DFT results

DFT (r2SCAN) predicts that a Ga atom (bonded to 5 O; 2.40 Å from the defect) at interstitial H (charge +1; as a hydroxyl; nearest metals Ga at 2.4 Å, Ga at 2.5 Å, Ga at 2.7 Å, Ga at 2.7 Å and In at 3.5 Å) in a-In-Ga-O (cation ratio In:Ga = 1:5) (remark: such values missed their lab check; a learned potential made the glass; includes a lasting rearrangement of the glass) has a ⁷¹Ga quadrupole coupling constant (C_Q) of -15.1 MHz and a quadrupolar asymmetry parameter η<sub>Q</sub> of 0.56. r²SCAN with semicore states gives a Ga atom (bonded to 4 O at 1.80 to 1.89 Å) in amorphous Ga-Zn oxide (Ga:Zn = 2:1) (defect-free, quenched sample 4) (remark: such values missed their lab check; a learned potential made the glass; the sign means little, as η is near 1) a ⁷¹Ga quadrupole coupling constant (C_Q) of -14.6 MHz. HSE06 on r²SCAN geometries predicts that a Ga atom (bonded to 4 O; 2.63 Å from the defect) at an O vacancy (charge 0; the missing O was bonded to 2 Ga and 1 Zn; nearest metals Ga at 1.6 Å, Zn at 1.7 Å, Ga at 2.2 Å, Ga at 2.6 Å and In at 3.3 Å) in amorphous oxide with a metal composition of In:Ga:Zn = 1:4:1 (remark: such values missed their lab check; a learned potential made the glass) has a ⁷¹Ga quadrupole coupling constant (C_Q) of -18.3 MHz. DFT (r2SCAN) gives a Ga atom (bonded to 4 O; to 5 O without the defect; 2.79 Å from the defect) at an O vacancy (charge 0; the missing O was bonded to 1 In and 2 Ga; nearest metals In at 1.7 Å, Ga at 1.8 Å, Ga at 2.8 Å, Ga at 3.1 Å and In at 3.3 Å) in amorphous In-Ga oxide (In:Ga = 1:2) (remark: such values missed their lab check; a learned potential made the glass; includes a lasting rearrangement of the glass) a ⁷¹Ga quadrupole coupling constant (C_Q) of -32.1 MHz and a quadrupolar asymmetry parameter η<sub>Q</sub> of 0.61. LAK on r²SCAN geometries gives a Ga atom (bonded to 5 O; 3.14 Å from the defect) at interstitial H (charge -1; as H on metal; nearest metals Ga at 1.7 Å, In at 2.2 Å, In at 2.8 Å, Ga at 2.9 Å and Ga at 3.1 Å) in a-In-Ga-O (cation ratio In:Ga = 2:1) (remark: such values missed their lab check; a learned potential made the glass; the structure isn't a minimum in HSE06; usually not the lowest form at this charge; the sign means little, as η is near 1) a ⁷¹Ga quadrupole coupling constant (C_Q) of -10.2 MHz. LAK on r²SCAN geometries gives a Ga atom (with a share of the trapped electrons; neighbours O at 1.90, 1.91 and 1.97 Å; nearest metal Zn at 2.46 Å; 2.39 Å from the defect) at interstitial H (charge -1; as a hydroxyl; nearest metals Ga at 2.4 Å, Ga at 2.5 Å, Zn at 2.8 Å, Ga at 2.9 Å and Ga at 3.0 Å) in amorphous Ga-Zn oxide (Ga:Zn = 5:1) (remark: such values missed their lab check; a learned potential made the glass; metals trap two of the electrons; includes a lasting rearrangement of the glass) a ⁷¹Ga quadrupole coupling constant (C_Q) of -31.8 MHz and a quadrupolar asymmetry parameter η<sub>Q</sub> of 0.31. DFT (r2SCAN) gives a Ga atom (bonded to 5 O; 3.77 Å from the defect) at an O vacancy holding two H (charge 0; as two H on metals; the missing O was bonded to 1 In, 2 Ga and 1 Zn; nearest metals Ga at 2.0 Å, Ga at 2.2 Å, In at 2.3 Å, Zn at 2.8 Å and Ga at 3.4 Å) in amorphous oxide with a metal composition of In:Ga:Zn = 2:3:1 (remark: such values missed their lab check; a learned potential made the glass) a ⁷¹Ga quadrupole coupling constant (C_Q) of 10.5 MHz and a quadrupolar asymmetry parameter η<sub>Q</sub> of 0.61. LAK on r²SCAN geometries gives a Ga atom (bonded to 4 O; 3.65 Å from the defect) at an O vacancy (charge +2; the missing O was bonded to 2 Ga and 2 Zn; nearest metals Ga at 2.2 Å, Zn at 2.4 Å, Zn at 2.5 Å, Ga at 2.6 Å and Ga at 3.2 Å) in a-Ga-Zn-O (cation ratio Ga:Zn = 1:1) (remark: such values missed their lab check; a learned potential made the glass) a ⁷¹Ga quadrupole coupling constant (C_Q) of -12.5 MHz. DFT (r2SCAN) gives a Ga atom (with a share of the trapped electrons; neighbours O at 1.81, 1.85, 1.87 and 1.94 Å; nearest metal Ga at 2.77 Å; 3.61 Å from the defect) at an O vacancy (charge 0; the missing O was bonded to 3 Ga; nearest metals Ga at 2.1 Å, Ga at 2.1 Å, Ga at 2.3 Å, Ga at 3.0 Å and Ga at 3.2 Å) in amorphous Ga2O3 (remark: such values missed their lab check; a learned potential made the glass) a ⁷¹Ga quadrupole coupling constant (C_Q) of 21.5 MHz and a quadrupolar asymmetry parameter η<sub>Q</sub> of 0.47.